Within DD-r2SCAN, a vacancy of O next to interstitial H in β-Ga2O3 [C2/m] (on the O site with 3 Ga neighbours at a mean 1.91 Å, net spin 0 μB at charge +3 and 1 μB at charge +2, in a metastable form at charge +3) (remark: it has rearranged away from the named sites; one charge is never the lowest (negative U); the pair isn't bound at some charges) is found to have a mass-weighted displacement ΔQ between charge states +3 and +2 of 6.99 amu^½ Å and a peak atomic displacement for the +3/+2 charge-state pair of 0.74 Å. As on Si's site next to a vacancy of Si in diamond cubic Si [Fd-3m] (net spin 1 μB at charge 0 and 0 μB at charge -1) was studied in HSE06 (remark: the spin is unsure), where its mass-weighted displacement ΔQ between charge states 0 and -1 equals 4.30 amu^½ Å and its peak atomic displacement for the 0/-1 charge-state pair equals 0.43 Å. A C substitutional on Si (C_Si) in α-quartz silica [P3₂21, No. 154] (net spin 1 μB at charge -1 and 0 μB at charge -2) was studied in HSE06 (remark: it has rearranged away from the named sites; one charge is never the lowest (negative U); the same atoms are lower as another defect), where its mass-weighted displacement ΔQ between charge states -1 and -2 equals 3.85 amu^½ Å and its peak atomic displacement for the -1/-2 charge-state pair equals 0.42 Å. Within DD-r2SCAN, B on Al's site in wurtzite AlN [P63mc] (net spin 1 μB at charge +1 and 0 μB at charge 0) is found to have a mass-weighted displacement ΔQ between charge states +1 and 0 of 3.11 amu^½ Å and a peak atomic displacement for the +1/0 charge-state pair of 0.51 Å. Within r2SCAN, a vacancy–B defect pair (V_Ga–B_Ga) in wurtzite gallium nitride [P6₃mc, No. 186] (net spin 1 μB at charge +2 and 0 μB at charge +1, in a metastable form at charge +1) (remark: the same atoms are lower as another defect; the spin is unsure; may be a broken-symmetry spin state; one charge would lose its carrier to a band) is found to have a mass-weighted displacement ΔQ between charge states +2 and +1 of 1.77 amu^½ Å and a peak atomic displacement for the +2/+1 charge-state pair of 0.20 Å. nitrogen vacancy (V_N) in the vicinity of the Si₃N₄/Si(001) interface (2.4 Å into the amorphous Si3N4 from interface 1, at a site bonded to 3 Si) was studied in HSE06 (remark: one site in one model; a metastable level; this method missed its lab check; includes rebonding), where its mass-weighted displacement ΔQ between charge states 0 and -1 equals 7.9 amu^½ Å. An O monovacancy (V_O) in InGaZnO₄ (IGZO) [P2/m, No. 10] (with its cations ordered, on the O site with 3 In + 1 Zn neighbours at a mean 2.12 Å, net spin 0 μB at charge +2 and 1 μB at charge +1, in a metastable form at charge +2) was studied in r2SCAN (remark: one charge is never the lowest (negative U)), where its mass-weighted displacement ΔQ between charge states +2 and +1 equals 6.60 amu^½ Å and its peak atomic displacement for the +2/+1 charge-state pair equals 0.54 Å. Substitutional Au (Au_Ge) in germanium-I (net spin 1 μB at charge 0 and 0 μB at charge -1) was studied in HSE06 (remark: the spin is unsure), where its mass-weighted displacement ΔQ between charge states 0 and -1 equals 2.30 amu^½ Å and its peak atomic displacement for the 0/-1 charge-state pair equals 0.08 Å. Within HISS, a H–Al defect pair (Hᵢ–Al_Hf) in monoclinic hafnia (net spin 1 μB at charge +1 and 0 μB at charge 0) (remark: the same atoms are lower as another defect) is found to have a mass-weighted displacement ΔQ between charge states +1 and 0 of 3.19 amu^½ Å and a peak atomic displacement for the +1/0 charge-state pair of 0.14 Å. interstitial H near the interface of pseudomorphic Ge on Si(001) (2.7 Å into the Si from interface 1, bonded to 1 Ge + 1 Si at charge +1, bonded to 1 Si at charge -1) was studied in HSE06 (remark: one site in one model; one charge is only metastable; its depth differs with its charge; this method missed its lab check; includes rebonding), where its mass-weighted displacement ΔQ between charge states +1 and -1 equals 6.8 amu^½ Å. An Y substitutional on La (Y_La) in A-type lanthana (net spin 0 μB at charge 0 and 1 μB at charge -1) was studied in HISS, where its mass-weighted displacement ΔQ between charge states 0 and -1 equals 3.31 amu^½ Å and its peak atomic displacement for the 0/-1 charge-state pair equals 0.18 Å. Within DD-r2SCAN, a Si monovacancy (V_Si) in 4H-silicon carbide (on the hexagonal site of Si, net spin 2 μB at charge 0 and 3 μB at charge -1, in a metastable form at charge 0) (remark: may be a broken-symmetry spin state) is found to have a mass-weighted displacement ΔQ between charge states 0 and -1 of 0.65 amu^½ Å and a peak atomic displacement for the 0/-1 charge-state pair of 0.06 Å. A Se substitutional on N (Se_N) in beta-silicon nitride (on the N site with 3 Si neighbours at a mean 1.74 Å, net spin 0 μB at charge -1 and 1 μB at charge -2, in a metastable form at charge -1) was studied in HSE06 (remark: it has rearranged away from the named sites; one charge is never the lowest (negative U)), where its mass-weighted displacement ΔQ between charge states -1 and -2 equals 4.34 amu^½ Å and its peak atomic displacement for the -1/-2 charge-state pair equals 0.41 Å. O_i point defect near the interface of a-Al₂O₃ on a-InGa₃Zn₂O₈ (1.6 Å into the amorphous InGa3Zn2O8 from interface 2, bonded to 1 O at charge +2, bonded to 2 Ga + 1 Zn at charge -2) was studied in HSE06 (remark: one site in one model; a metastable level; the glass itself may hold the carrier; includes a wider rearrangement of the stack; this method missed its lab check; includes rebonding), where its mass-weighted displacement ΔQ between charge states 0 and -1 equals 8.1 amu^½ Å. an O vacancy near the interface of amorphous Al2O3 on amorphous SiO2 (4.4 Å into the amorphous Al2O3 from interface 1, at a site bonded to 3 Al) was studied in HSE06 (remark: one site in one model; the glass itself may hold the carrier; this method missed its lab check; includes rebonding), where its mass-weighted displacement ΔQ between charge states 0 and -2 equals 15.8 amu^½ Å.